{"formula": "In₂AsS", "sg": "P4/mmm, #123", "xc": "DFT (r2SCAN)", "logarithmic average phonon frequency ω_log in r2SCAN [meV]": 15.9, "r2SCAN London penetration depth λL in the clean limit [nm]": 40, "r2SCAN superconducting coherence length in the clean limit [nm]": 1271, "superconducting gap variation over the Fermi surface (r2SCAN) [%]": 84, "λ⟨ω²⟩ (r2SCAN) [meV²]": 145}
{"formula": "Cr₅Se₆S₂ (20-1)", "sg": "C2/m, #12", "xc": "DFT (r2SCAN)", "E_surf [J m⁻²]": 0.50}